Calculated properties

orthorhombic RaMgF₄ [Cmc2₁, no. 36] / DFT-r2SCAN / nearest-neighbour Mg–F distance: 1.93 Å / nearest-neighbour Ra–F distance: 2.70 Å